First-principles data

Compound	Symmetry	System	Method	Remark	Result
nickel monoaluminide (NiAl)	Pm-3m	Au impurity, element-rich limits at μ_i = μ_i(pure element) or where a vacancy formation energy reaches zero, other compounds neglected	optB86b-vdW on r²SCAN geometries	the same calculation in r2SCAN missed its lab check	activation energy for Al-vacancy-mediated diffusion at equilibrium under Ni-rich conditions, referenced to the most stable site 2.92 eV; equilibrium activation energy Q for diffusion via Al vacancies in the Al-rich limit, measured from its lowest-energy site 5.02 eV
scandium trialuminide (Al3Sc)	Pm-3m	Nb impurity, element-rich limits at μ_i = μ_i(pure element) or where a vacancy formation energy reaches zero, other compounds neglected	RPBE on r²SCAN geometries	the same calculation in r2SCAN missed its lab check; this route is in doubt	equilibrium activation energy Q for diffusion via Al vacancies in the Al-rich limit, measured from its lowest-energy site 4.56 eV; activation energy for Al-vacancy-mediated diffusion at equilibrium under Sc-rich conditions, referenced to the most stable site 1.98 eV
TiAl3	I4/mmm	dissolved Pt, rich limits set by the pure elements or spontaneous vacancies, ignoring other compounds	RPBE on r²SCAN geometries	the same calculation in r2SCAN missed its lab check; this route is in doubt	activation energy for Al-vacancy-mediated diffusion at equilibrium under Ti-rich conditions, referenced to the most stable site 2.81 eV; equilibrium activation energy Q for diffusion via Al vacancies in the Al-rich limit, measured from its lowest-energy site 3.95 eV